Calculated properties

compound & space group & theory & remark & formation enthalpy [eV atom⁻¹] \\
\hline
ordered SnS₀.₅Se₀.₂₅Te₀.₂₅ & Pmm2, No. 25 & LDA & doubtful: it includes the strain energy of another functional's geometry & -0.37 \\